DFT-LDA predicts that trigonal GaB2N2As (P3m1, #156) has a density of states within about 0.2 eV of the Fermi energy of 0.034 states/eV per atom.
optB88-vdW gives B2NAs (P-6m2) (on the lattice of B2NP) a density of states within about 0.2 eV of the Fermi energy of 0.010 states/eV per atom.
DFT-LDA gives trigonal SnGe3 (P3m1, #156) a density of states within about 0.2 eV of the Fermi energy of 0.063 states/eV per atom.
LDA (VWN) predicts that rock-salt VC (Fm-3m) (+2% biaxial strain in the (001) plane, other dimensions held) has a density of states within about 0.2 eV of the Fermi energy of 0.601 states/eV per atom and a mean magnitude of the group velocity on the Fermi surface of 4.450 10⁵ m/s.
DFT (PBEsol) gives trigonal AgIn (P-3m1, #164) (+3% biaxial strain in the (0001) plane, other dimensions held) (remark: doubtful: the k-mesh, or the interpolation on it, may be too coarse) a density of states within about 0.2 eV of the Fermi energy of 0.374 states/eV per atom and a mean magnitude of the group velocity on the Fermi surface of 9.272 10⁵ m/s.
r2SCAN meta-GGA gives trigonal Sn3Ge5 (P3m1, #156) (+0.75% uniaxial strain along [11-20]) a density of states within about 0.2 eV of the Fermi energy of 0.120 states/eV per atom.
r2SCAN meta-GGA predicts that HfTiMo2C4 (C2/m) (-1% uniaxial strain along [010]) has a density of states within about 0.2 eV of the Fermi energy of 0.292 states/eV per atom, an energy relative to the unstrained structure of 1.679 meV per atom and a σ (uniaxial, tension positive) of -5.219 GPa.
DFT-LDA gives rock-salt TaC (Fm-3m) a density of states within about 0.2 eV of the Fermi energy of 0.307 states/eV per atom and a mean magnitude of the group velocity on the Fermi surface of 9.625 10⁵ m/s.